Calculated properties

1. bare Mo(110) against SiOCH (modelled by methylated amorphous SiO₂ with 2.8 Si-CH₃ and 1.4 OH per nm²), initial uptake of bis(ethylcyclopentadienyl)ruthenium after the inhibitor 3-hexyne (100 Pa; a layer with a one-molecule gap in each cell wherever it stays), precursor gas at 10 Pa: transition-state theory on rev-vdW-DF2//r2SCAN+rVV10 (no better than guessing on published processes) (remark: this method missed its lab check on sticking probabilities; first steps on ideal surfaces, not a film's selectivity; one patch of a glass that a learned potential made; the slab may have a lower form; this approach missed its lab check on selectivity; uptake on Mo(110) is rough; uptake on SiOCH may be too high) log10 of the uptake rate ratio of Mo(110) to SiOCH at 250 °C 13.4, log10 of the uptake rate ratio of Mo(110) to SiOCH at 350 °C 10.5